Simulation summary

Formula	System	Functional	Remark	Force pulling the H2O back (at 13.3 fs) [eV/Å]	Force pulling the H2O back (at 29.8 fs) [eV/Å]	Force pulling the H2O back (at 49.3 fs) [eV/Å]	Force pulling the H2O back (at 71.8 fs) [eV/Å]	Force pulling the H2O back (at 98.8 fs) [eV/Å]
hydroxylated monoclinic ZrO2(-111), with 2.3 terminal OH, 2.3 bridging OH and 2.3 H2O per nm²	recoil ejection of H2O from the surface, kick along the outward normal to the group H2O as a whole, which has 1 O-Zr bond to the surface and whose O lies 0.23 Å below the highest atom, 1.33 nm² cell at 0 K, one trajectory after a recoil of 1.494 eV	r2SCAN molecular dynamics	may be off, as the trajectory didn't conserve energy well	0.97	0.56	0.40	0.20	0.12